Calculated properties

Q: What does HSEsol give for monoclinic AgHg2GaSe2S2 [Cm, no. 8]?
A: The calculated energy band gap is 0.55 eV.

Q: What does Meep, on r2SCAN give for orthorhombic Sc2Pt3Si2 [Pbam, no. 55]?
A: The 365 nm extinction ratio as a wire-grid polarizer is 34.0 dB and the wire-grid transmission for the passed polarisation at 365 nm is 64 %.

Task: estimate the HSE06+D3 result for rhombohedral PbGe2I6 [R-3m, no. 166].
Answer: calculated energy band gap 2.41 eV

Q: What does HSE06+D3 give for tetragonal KLiTe [P4/nmm, no. 129]?
A: The E_form is -1.27 eV atom⁻¹.

Q: What does r²SCAN give for rhombohedral LiFe6Ge4 [R-3m, no. 166]?
A: The bulk elastic modulus is 125 GPa.

Q: What does ensemble Monte Carlo (on r2SCAN's valleys corrected by HSE06) give for orthorhombic MgCdSe2 [Pmn2_1, no. 31]?
A: The electron drift velocity reduction from E_peak to 2E_peak is 33 %, the maximum of the electron velocity–field curve is 1.72 10⁷ cm/s, the field strength at which the electron drift velocity rises to 90% of its maximum is 41 kV/cm, the μ_e along the field (Monte Carlo) is 470 cm² V⁻¹ s⁻¹, the electron peak-velocity field is 55 kV/cm and the average carrier energy for electrons under a 100 kV/cm applied field is 0.971 eV.

Task: estimate the r2SCAN+U result for tetragonal Rb2NiO2 [I4/mmm, no. 139].
Answer: bulk elastic modulus 30 GPa

Task: estimate the r²SCAN result for orthorhombic NaAs [P2_12_12_1, no. 19].
Answer: calculated E_P at the smallest direct gap 1.01 eV

Task: estimate the r²SCAN result for hexagonal ScInO3 [P6_3cm, no. 185].
Answer: net magnetization 0.00 Bohr magnetons per atom

Q: What does strained cells' levels (r2SCAN, without spin-orbit coupling) give for tetragonal Ga2SbP [I-42d, no. 122]?
A: The valence-band deformation potential is 2.1 eV.

Q: What does DD-RSH-CAM with spin-orbit coupling give for Cu2ZnSiS4 [Pmn21]?
A: The calculated lowest direct band-to-band transition energy minus band gap in DD-RSH-CAM is 0.00 eV.

Task: estimate the HSE06, on the structure from r2SCAN+U, of the electrons alone, at long wavelengths result for monoclinic Mn2O(BO3) [P2_1/c, no. 14].
Answer: n_max − n_min 0.195 and RI 2.019

Task: estimate the r²SCAN result for cubic Ti2WTc [Fm-3m, no. 225].
Answer: ρ 10.26 g/cm^3, E_compound − E_competing phases 174 meV/atom, cohesive energy 6.05 eV atom⁻¹ and D(E_F) 1.42 per eV per atom

Task: estimate the r2SCANh result for tetragonal RbScTe4 [P4/nbm, no. 125].
Answer: net magnetization 0.00 Bohr magnetons per atom

Task: estimate the r2SCAN+rVV10 result for the (110) surface of alumotantite (aluminum tantalate).
Answer: γ_surf 1.66 J/m2

Task: estimate the r²SCAN result for tetragonal Zr5MnSb2 [I4/mcm, no. 140].
Answer: volume per atom 21.5 Å3/atom